Calculated properties

## Hf6N (P-31m)
r²SCAN results
theoretical density: 13.15 g/cm^3
ΔE vs. competing phases: 11 meV atom⁻¹
crystal binding energy relative to isolated atoms: 6.80 eV atom⁻¹
total density of states (TDOS) at E_F: 0.66 per eV per atom

## CrCaF6 (R-3)
r²SCAN+U results
theoretical density: 2.99 g/cm^3
ΔE vs. competing phases: -20 meV atom⁻¹